{"formula": "In2TeSe", "sg": "R3m", "xc": "PET-OMat-S+D3(BJ) (machine-learned potential)", "bulk modulus B [GPa]": 26}
{"formula": "cubic Hf3NbO8", "sg": "Pm-3m", "xc": "r2SCAN+rVV10", "remark": "doubtful", "density of states within about 0.4 eV of the Fermi energy [states/eV per atom]": 0.331}
{"formula": "orthorhombic CaTi2O5", "sg": "Pmmn", "case": "at 10 GPa", "xc": "HSE", "computed Eg^dir [eV]": 4.317}
{"formula": "tetragonal In2AlAs3", "sg": "I-4m2", "xc": "PBE+D3(BJ)", "remark": "doubtful: the gap is so narrow that the bands may be inverted", "me* [m_0]": 0.02}
{"formula": "rhombohedral Si2CGe", "sg": "R3m", "case": "+1% biaxial strain in the (0001) plane, other dimensions held", "xc": "GGA-PBE", "average distance from each atom to its closest neighbor [Å]": 2.055, "distance from carbon to the closest atom in its first coordination shell [Å]": 1.920, "largest C–ligand distance in the first coordination shell [Å]": 2.089}
{"formula": "rhombohedral PtFeNi2", "sg": "R3m", "xc": "EAM (force field)", "Hill-averaged shear modulus GH [GPa]": 52.51, "Young's modulus (Voigt–Reuss–Hill average) [GPa]": 142.7, "elastic stiffness c11 [GPa]": 270.2, "elastic stiffness c12 [GPa]": 136.0, "elastic stiffness c13 [GPa]": 106.2, "elastic stiffness c33 [GPa]": 275.1}
{"formula": "trigonal MnSnNP", "sg": "P3m1", "case": "-0.5% uniaxial strain along [1-100]", "xc": "GGA-PBEsol", "density of states within about 0.2 eV of the Fermi energy [states/eV per atom]": 0.509, "mean Fermi velocity ⟨vF⟩ [10⁵ m/s]": 3.080, "spin polarization P close to the Fermi level [%]": -25.44, "largest local magnetic moment (spin contribution) [μB]": 1.988, "strain energy Es [meV per atom]": 0.108, "axial stress under uniaxial loading (tensile positive) [GPa]": -0.495}
{"formula": "tetragonal CoPtAl2", "sg": "P4/mmm", "xc": "PET-OMat-S (machine-learned potential)", "bulk modulus B [GPa]": 174}